Calculated properties

Crystal & Space group & System & Theory & Electron band mass [m₀] \\
\hline
ordered Ge0.3Si0.7 & Imm2, no. 44 & -1.5% biaxial strain parallel to (001) & r2SCAN & 0.25 \\